Simulation summary

CHGNet 0.3.0 (machine-learned potential) run on Cu2In (Cmcm), +1.5% biaxial strain in the (001) plane, other dimensions held (remark: without LO-TO splitting) finished: top zone-centre optical mode = 196 cm-1
MACE-MPA-0 (machine-learned potential) run on ZnMn₃C (No. 221), +2.4% biaxial strain parallel to (110) finished: average volume per atom = 11.9 Å3/atom
DFT-PBEsol run on calcium titanate-type magnesium aluminate, -0.5% uniaxial deformation along [001] finished: ε(0) = 14.8 [experimental value: unstrained MgAl2O4 (spinel, Fd-3m): static permittivity = 8 (298 K, at 1 MHz)]
DFT (r2SCAN) run on SnSSe (No. 109), uniaxial [110] strain of +1.5%, laterally clamped finished: elastic strain energy = 1.140 meV/atom, uniaxial stress (tension positive) = 0.952 GPa
SCAN0 run on NbTlOBr₄ (No. 5), under +5.4% shear between [010] and [100] finished: theoretical band gap = 2.74 eV
DFT (r2SCAN) run on Au₂NiSr (No. 160) finished: average volume per atom = 22.4 Å3/atom
r2SCAN+SOC run on PtPd₅La₄Ca₂ (No. 139) (remark: doubtful: it includes the strain energy of another functional's geometry) finished: CaLa₂Pd₃–CaLa₂Pt₃ mixing energy (P4/mmm endmembers as reference) = -8.358 meV/atom
DFT-PBEsol run on In₂B₅N₆P (No. 160) finished: theoretical band gap = 0.00 eV
DFT-PBEsol run on Al₂NiCo (No. 123), fixed CoNiZn₂ cell finished: density of electronic states g(E) within roughly 0.2 eV on either side of the Fermi level = 0.569 states/eV per atom, average electron speed at the Fermi level = 4.178 10⁵ m/s, spin polarisation near the Fermi level = -6.71 %, largest local spin magnetic moment μ_spin = 0.488 μ_B
DFT-PBEsol run on silver gallium selenide (No. 115) finished: E_f = -0.38 eV per atom [experimental value: AgGaSe2 (I-42d): formation enthalpy = -239.4 kJ/mol (298 K, EMF)]
r2SCAN+D3(BJ) run on HfCuLiBr₆ (No. 146), under +2.25% shear between [11̄00] and [0001] (remark: without LO-TO splitting) finished: top zone-centre optical mode = 253 cm-1
DFT (r2SCAN) run on YSeF (P4/nmm) finished: ε_∞ (isotropic average) = 6.142, n_avg (long-wavelength limit, mean over directions) = 2.478
DFT (LDA) run on Mo₃S₃Se₂Te (No. 156), uniaxial [11̄00] strain of +1.6%, laterally clamped finished: elastic strain energy = 2.921 meV/atom, uniaxial stress (tension positive) = 3.029 GPa
SG4 run on rhombohedral lanthanum aluminate (No. 167), -3% biaxial strain parallel to (0001) finished: theoretical min. direct gap = 3.505 eV [experimental value: unstrained LaAlO3 (perovskite, R-3c): band gap = 5.6 eV]
PBEsol+DMFT run on baddeleyite-type NbNO (P21/c) finished: maximum dynamically screened moment of a d shell in the paramagnetic state = 0.000 μ_B, maximum equal-time d-shell moment = 1.409 μ_B
MACE-MPA-0 (machine-learned potential) run on Au₂WNb₂ (No. 139) finished: frequency of the lowest Γ-point optical mode (negative values denote imaginary frequencies) = 79.00 cm-1